Calculated properties

formula  symmetry  system  method  result
BaZn2As2  P-3m1  -  DFT-r2SCAN  E_form -0.80 eV/atom
ThRuGaH2  P63/mmc  (10-13) surface  DFT-r2SCAN  surface energy γ 1.27 J m-2